Computed values

ordered GeSe$_{0.25}$Te$_{0.75}$ in Cmmm / r2SCAN meta-GGA (remark: doubtful: the gap is so narrow that the bands may be crossed or inverted) / calculated E$_{g}$^dir 0.088 eV